When InY$_{4}$Zn (#123) is calculated with r²SCAN, the mean Bader charge (Zn) is -1.68 e and the mean Bader charge (In) is -1.67 e.